First-principles data

the reaction Al(iPr-amd)(C2H5)2* → Al(iPr-amd)(C2H5)* + C2H5* on Al-terminated θ-CuAl2(001) (iPr-amd: N,N'-diisopropylacetamidinate) was studied in harmonic transition-state theory on r²SCAN+rVV10//rev-vdW-DF2 (remark: the same calculation in rev-vdW-DF2 missed its lab check on barriers), where its log10(k_1/s⁻¹), forward step, T = 200 °C equals 4.8, its log10(k_1/s⁻¹), forward step, T = 300 °C equals 6.2, its log10(k_1/s⁻¹), forward step, T = 400 °C equals 7.1, its lg(k_rev/s⁻¹) at 300 °C, site-normalised, unit coverages equals 1.6 and its log10 γ at 300 °C, γ = reaction probability per gas-surface collision equals -6.3.
the transfer of one bromine atom from adsorbed Mo(NH2)Br to the Mo/N-terminated β-Mo2N(001) surface to leave adsorbed Mo(NH2) was studied in harmonic transition-state theory on rev-vdW-DF2 (remark: this method missed its lab check on barriers; the program warned about an electronic state), where its log10(k_1/s⁻¹), forward step, T = 200 °C equals 6.9, its log10(k_1/s⁻¹), forward step, T = 300 °C equals 7.9 and its log10(k_1/s⁻¹), forward step, T = 400 °C equals 8.7.